Al0.6875Ga0.3125As/Al0.5625Ga0.4375As on Al0.6875Ga0.3125As(001) / HSE06 with spin–orbit coupling / conduction band offset (Al$_{0.5625}$Ga$_{0.4375}$As relative to Al$_{0.6875}$Ga$_{0.3125}$As) 0.059 eV / valence band offset (Al$_{0.6875}$Ga$_{0.3125}$As relative to Al$_{0.5625}$Ga$_{0.4375}$As) -0.073 eV / calculated band gap E$_g$ of Al$_{0.6875}$Ga$_{0.3125}$As 1.968 eV / calculated band gap E$_g$ of Al$_{0.5625}$Ga$_{0.4375}$As 1.954 eV
GaAs0.125Sb0.875/AlSb on GaSb(001) / HSE06 with spin–orbit coupling / conduction band offset (AlSb relative to GaAs$_{0.125}$Sb$_{0.875}$) 0.592 eV / valence band offset (GaAs$_{0.125}$Sb$_{0.875}$ relative to AlSb) 0.426 eV / calculated band gap E$_g$ of GaAs$_{0.125}$Sb$_{0.875}$ 0.438 eV / calculated band gap E$_g$ of AlSb 1.456 eV
KTa$_x$Nb$_{1-x}$O$_3$ (x = 0.25)/lanthanum gallate heterostructure, pseudomorphic on K$_{0.5}$Ag$_{0.5}$NbO$_3$(001) / a dielectric-dependent hybrid with spin–orbit coupling (remark: this method failed a lab check: barrier for electrons) / conduction band offset (LaGaO$_3$ relative to KTa$_{0.25}$Nb$_{0.75}$O$_3$) 2.407 eV
Si0.75Ge0.25/Si0.625Ge0.375 on Si0.125Ge0.875(001) / HSE06 with spin–orbit coupling / conduction band offset (Si$_{0.625}$Ge$_{0.375}$ relative to Si$_{0.75}$Ge$_{0.25}$) 0.114 eV / valence band offset (Si$_{0.75}$Ge$_{0.25}$ relative to Si$_{0.625}$Ge$_{0.375}$) -0.053 eV / calculated band gap E$_g$ of Si$_{0.75}$Ge$_{0.25}$ 0.624 eV / calculated band gap E$_g$ of Si$_{0.625}$Ge$_{0.375}$ 0.685 eV
gallium phosphide/Al$_x$Ga$_{1-x}$P (x = 0.875) heterostructure, pseudomorphic on GaP(001) / HSE06 with spin–orbit coupling / conduction band offset (Al$_{0.875}$Ga$_{0.125}$P relative to GaP) -0.534 eV / valence band offset (GaP relative to Al$_{0.875}$Ga$_{0.125}$P) 0.519 eV / calculated band gap E$_g$ of GaP 2.218 eV / calculated band gap E$_g$ of Al$_{0.875}$Ga$_{0.125}$P 2.203 eV
Al$_{0.125}$Ga$_{0.875}$As$_{0.8125}$P$_{0.1875}$/aluminum phosphide heterostructure, pseudomorphic on GaP(001) / HSE06 with spin–orbit coupling / conduction band offset (AlP relative to Al$_{0.125}$Ga$_{0.875}$As$_{0.8125}$P$_{0.1875}$) -0.564 eV / valence band offset (Al$_{0.125}$Ga$_{0.875}$As$_{0.8125}$P$_{0.1875}$ relative to AlP) 1.140 eV / calculated band gap E$_g$ of Al$_{0.125}$Ga$_{0.875}$As$_{0.8125}$P$_{0.1875}$ 1.628 eV / calculated band gap E$_g$ of AlP 2.204 eV
gallium arsenide/AlAs$_{1-x}$P$_x$ (x = 0.25) heterostructure, pseudomorphic on GaAs(001) / HSE06 with spin–orbit coupling / conduction band offset (AlAs$_{0.75}$P$_{0.25}$ relative to GaAs) -0.032 eV / valence band offset (GaAs relative to AlAs$_{0.75}$P$_{0.25}$) 0.668 eV / calculated band gap E$_g$ of GaAs 1.304 eV / calculated band gap E$_g$ of AlAs$_{0.75}$P$_{0.25}$ 1.941 eV
ZnS0.3125Se0.6875/Ge on Ge(110) / HSE06 with spin–orbit coupling (remark: this method failed a lab check: barrier for electrons) / conduction band offset (Ge relative to ZnS$_{0.3125}$Se$_{0.6875}$) -0.016 eV
gallium phosphide/AlAs$_{1-x}$P$_x$ (x = 0.875) heterostructure, pseudomorphic on AlAs$_{0.125}$P$_{0.875}$(001) / HSE06 with spin–orbit coupling / conduction band offset (AlAs$_{0.125}$P$_{0.875}$ relative to GaP) -0.461 eV / valence band offset (GaP relative to AlAs$_{0.125}$P$_{0.875}$) 0.555 eV / calculated band gap E$_g$ of GaP 2.075 eV / calculated band gap E$_g$ of AlAs$_{0.125}$P$_{0.875}$ 2.169 eV
Si$_{1-x}$Ge$_x$ (x = 0.375)/Si$_{1-x}$Ge$_x$ (x = 0.8125) heterostructure, pseudomorphic on Si$_{0.75}$Ge$_{0.25}$(001) / HSE06 with spin–orbit coupling / conduction band offset (Si$_{0.1875}$Ge$_{0.8125}$ relative to Si$_{0.625}$Ge$_{0.375}$) 0.174 eV / valence band offset (Si$_{0.625}$Ge$_{0.375}$ relative to Si$_{0.1875}$Ge$_{0.8125}$) -0.458 eV / calculated band gap E$_g$ of Si$_{0.625}$Ge$_{0.375}$ 0.976 eV / calculated band gap E$_g$ of Si$_{0.1875}$Ge$_{0.8125}$ 0.692 eV
Al$_x$Ga$_{1-x}$Sb (x = 0.9375)/indium arsenide heterostructure, pseudomorphic on InAs(001) / HSE06 with spin–orbit coupling / conduction band offset (InAs relative to Al$_{0.9375}$Ga$_{0.0625}$Sb) -1.350 eV / valence band offset (Al$_{0.9375}$Ga$_{0.0625}$Sb relative to InAs) 0.262 eV / calculated band gap E$_g$ of Al$_{0.9375}$Ga$_{0.0625}$Sb 1.387 eV / calculated band gap E$_g$ of InAs 0.300 eV
AgTa$_x$Nb$_{1-x}$O$_3$ (x = 0.75)/yttrium scandate heterostructure, pseudomorphic on AgTa$_{0.75}$Nb$_{0.25}$O$_3$(001) / a dielectric-dependent hybrid with spin–orbit coupling (remark: this method failed a lab check: barrier for electrons) / conduction band offset (YScO$_3$ relative to AgTa$_{0.75}$Nb$_{0.25}$O$_3$) 3.136 eV